At the r2SCAN level, cleavage along a (100) plane doped with Li at Cu sites in cubic Cu in Fm-3m, #225 (3.92 Li per nm² or 1 per 4 primitive cells of the plane, neutral cell, cut between atomic planes 1.79 Å apart) shows an unrelaxed E_sep (opening δ = 0.25 Å) of 0.218 J/m², an unrelaxed E_sep (opening δ = 0.45 Å) of 0.579 J/m², an unrelaxed E_sep (opening δ = 0.6 Å) of 0.888 J/m², an unrelaxed E_sep (opening δ = 0.65 Å) of 0.992 J/m², an unrelaxed E_sep (opening δ = 0.9 Å) of 1.489 J/m² and an unrelaxed E_sep (opening δ = 1.4 Å) of 2.254 J/m².
According to r2SCAN, cleavage through a sheet of Te on Ru sites in the (0001) plane of Ru in P63/mmc (3.95 Te per nm² or 1 per 4 primitive cells of the plane, neutral cell, cut between atomic planes 2.13 Å apart) has an unrelaxed E_sep (opening δ = 0.25 Å) of 0.375 J/m², an unrelaxed E_sep (opening δ = 0.45 Å) of 0.932 J/m², an unrelaxed E_sep (opening δ = 0.5 Å) of 1.079 J/m², an unrelaxed E_sep (opening δ = 0.65 Å) of 1.517 J/m², an unrelaxed E_sep (opening δ = 0.9 Å) of 2.185 J/m² and an unrelaxed E_sep (opening δ = 1.4 Å) of 3.169 J/m².
According to r2SCAN, mode I cleavage on (111) in cubic Cu3Pd in Pm-3m, #221 (L12 structure, cut between atomic planes 2.12 Å apart, with Cu and Pd outermost on both sides) has an unrelaxed E_sep (opening δ = 1.4 Å) of 2.270 J/m², an unrelaxed E_sep (opening δ = 1.9 Å) of 2.650 J/m², an unrelaxed E_sep (opening δ = 2.6 Å) of 2.900 J/m², an unrelaxed E_sep (opening δ = 3.6 Å) of 3.010 J/m² and an unrelaxed W_sep at large separation of 3.040 J/m².
At the r2SCAN level, cleavage along a (111) plane doped with Ti at Rh sites in cubic Rh in Fm-3m, #225 (4.0 Ti per nm² or 1 per 4 primitive cells of the plane, neutral cell, cut between atomic planes 2.19 Å apart) (remark: r2SCAN probably overstates the clean faces' magnetism) shows an unrelaxed E_sep (opening δ = 0.25 Å) of 0.435 J/m², an unrelaxed E_sep (opening δ = 0.45 Å) of 1.096 J/m², an unrelaxed E_sep (opening δ = 0.49 Å) of 1.236 J/m², an unrelaxed E_sep (opening δ = 0.65 Å) of 1.789 J/m², an unrelaxed E_sep (opening δ = 0.9 Å) of 2.567 J/m² and an unrelaxed E_sep (opening δ = 1.4 Å) of 3.677 J/m².
According to r2SCAN, mode I cleavage on (0001) in hexagonal Si in P63/mmc, #194 (hexagonal-diamond structure, cut between atomic planes 2.37 Å apart) has an unrelaxed E_sep (opening δ = 1.4 Å) of 2.593 J/m², an unrelaxed E_sep (opening δ = 1.9 Å) of 3.006 J/m², an unrelaxed E_sep (opening δ = 2.6 Å) of 3.200 J/m², an unrelaxed E_sep (opening δ = 3.6 Å) of 3.256 J/m² and an unrelaxed W_sep at large separation of 3.266 J/m².
According to r2SCAN, cleavage along a (111) plane doped with Bi at Ir sites in cubic Ir in Fm-3m, #225 (3.91 Bi per nm² or 1 per 4 primitive cells of the plane, neutral cell, cut between atomic planes 2.22 Å apart) has an unrelaxed E_sep (opening δ = 0.25 Å) of 0.406 J/m², an unrelaxed E_sep (opening δ = 0.45 Å) of 0.989 J/m², an unrelaxed E_sep (opening δ = 0.65 Å) of 1.572 J/m², an unrelaxed E_sep (opening δ = 0.9 Å) of 2.189 J/m², an unrelaxed E_sep (opening δ = 1.4 Å) of 2.997 J/m² and an unrelaxed E_sep (opening δ = 2.2 Å) of 3.527 J/m².
According to r2SCAN, mode I cleavage on (110) in tetragonal CuAl2 in I4/mcm, #140 (C16 structure, cut between atomic planes 1.35 Å apart, with 1 Al per cell outermost on one side and 2 Al per cell on the other) has an unrelaxed E_sep (opening δ = 0.15 Å) of 0.085 J/m², an unrelaxed E_sep (opening δ = 0.3 Å) of 0.283 J/m², an unrelaxed E_sep (opening δ = 0.45 Å) of 0.529 J/m², an unrelaxed E_sep (opening δ = 0.52 Å) of 0.648 J/m², an unrelaxed E_sep (opening δ = 0.6 Å) of 0.784 J/m² and an unrelaxed E_sep (opening δ = 0.8 Å) of 1.111 J/m².
At the r2SCAN level, cleavage along a (100) plane doped with Be at Mo sites in cubic Mo in Im-3m, #229 (2.52 Be per nm² or 1 per 4 primitive cells of the plane, neutral cell, cut between atomic planes 1.58 Å apart) (remark: r2SCAN probably overstates the clean faces' magnetism) shows an unrelaxed E_sep (opening δ = 0.25 Å) of 0.415 J/m², an unrelaxed E_sep (opening δ = 0.45 Å) of 1.104 J/m², an unrelaxed E_sep (opening δ = 0.65 Å) of 1.906 J/m², an unrelaxed E_sep (opening δ = 0.9 Å) of 2.894 J/m², an unrelaxed E_sep (opening δ = 1.4 Å) of 4.477 J/m² and an unrelaxed E_sep (opening δ = 2.2 Å) of 5.885 J/m².